First-principles data

* Ag2CdSnTe4 in I-42m, -2% uniaxial strain along [001]: M11 onset of the high-absorption region (α ≥ 10/μm) 4.644 eV, reflectivity at 589 nm 16.47 %, n(589 nm) 2.366, k at 589 nm 0.000, n(193 nm) 2.467, k at 193 nm 0.823
* FH₆NSi in R3m, at a pressure of 2 GPa: r²SCAN-L onset of the high-absorption region (α ≥ 10/μm) 6.687 eV, reflectivity at 589 nm 5.519 %, n(589 nm) 1.614, k at 589 nm 0.000, n(193 nm) 2.049, k at 193 nm 0.082
* Cl₆GaIn in C2: GW (G₀W₀@HSE06) onset of the high-absorption region (α ≥ 10/μm) 6.959 eV, reflectivity at 589 nm 7.690 %, n(589 nm) 1.767, k at 589 nm 0.000, n(193 nm) 2.103, k at 193 nm 0.000
* Al4As3Sb in P-4m2: hybrid DFT (HSE06) onset of the high-absorption region (α ≥ 10/μm) 3.220 eV, reflectivity at 589 nm 27.19 %, n(589 nm) 3.179, k at 589 nm 0.022, n(193 nm) 1.589, k at 193 nm 2.856